{"formula": "Sc5AsSe4", "sg": "Immm", "xc": "r²SCAN", "bulk elastic modulus [GPa]": 88}
{"formula": "Al2BaON2", "sg": "Pca2_1", "xc": "r2SCAN+rVV10", "bulk elastic modulus [GPa]": 67}
{"formula": "Cu2NiBa3", "sg": "Cmcm", "xc": "r²SCAN", "bulk elastic modulus [GPa]": 9}
{"formula": "niobium oxide phosphate (NbO(PO4))", "sg": "P2_12_12_1", "xc": "r²SCAN", "bulk elastic modulus [GPa]": 56}
{"formula": "Cr6Sb8O25", "sg": "P-1", "xc": "r2SCAN+U", "bulk elastic modulus [GPa]": 115}
{"formula": "Cu4Na3O8", "sg": "P-1", "xc": "r²SCAN", "bulk elastic modulus [GPa]": 57}
{"formula": "Al2TeSe2", "sg": "I4_1md", "xc": "r2SCAN+rVV10", "bulk elastic modulus [GPa]": 28}
{"formula": "Sr2BeAs2", "sg": "Pmmn", "xc": "r2SCAN+rVV10", "bulk elastic modulus [GPa]": 50}
{"formula": "BeHf2Ge3Se", "sg": "P4/nmm", "xc": "r²SCAN", "bulk elastic modulus [GPa]": 121}
{"formula": "copper dichloride (CuCl2)", "sg": "Pnnm", "xc": "r2SCAN+rVV10", "bulk elastic modulus [GPa]": 26}
{"formula": "Be2ZnS3", "sg": "Imm2", "xc": "r2SCAN+rVV10", "bulk elastic modulus [GPa]": 92}
{"formula": "Sr3ZrSi2O9", "sg": "P21/c", "xc": "r²SCAN", "bulk elastic modulus [GPa]": 101}
{"formula": "CsMo(SO4)2", "sg": "P-3", "xc": "r2SCAN+U", "bulk elastic modulus [GPa]": 27}
{"formula": "W31N48", "sg": "P-31m", "xc": "r²SCAN", "bulk elastic modulus [GPa]": 258}
{"formula": "Co8IO31FS7", "sg": "Cm", "xc": "r2SCAN+U", "bulk elastic modulus [GPa]": 77}
{"formula": "Ge4Se7F2", "sg": "C222_1", "xc": "r2SCAN+rVV10", "bulk elastic modulus [GPa]": 18}
{"formula": "SnHgCuCsS4", "sg": "C2", "xc": "r2SCAN+rVV10", "bulk elastic modulus [GPa]": 20}
{"formula": "wurtzite-derived WZn3N4", "xc": "r2SCAN+rVV10", "bulk elastic modulus [GPa]": 166}
{"formula": "AlRuY2", "sg": "Fm-3m", "xc": "r²SCAN", "bulk elastic modulus [GPa]": 93}
{"formula": "AgSc15O40Se8", "sg": "P1", "xc": "r²SCAN", "bulk elastic modulus [GPa]": 92}
{"formula": "MnTa2(P2O7)3", "sg": "P21/c", "xc": "r2SCAN+U", "bulk elastic modulus [GPa]": 38}
{"formula": "YPb2Sn", "sg": "Cmcm", "xc": "r²SCAN", "bulk elastic modulus [GPa]": 55}
{"formula": "Mo3W3Te8", "sg": "R3", "xc": "r2SCAN+rVV10", "bulk elastic modulus [GPa]": 43}
{"formula": "Ca2Pd3O5", "sg": "Cmmm", "xc": "r²SCAN", "bulk elastic modulus [GPa]": 160}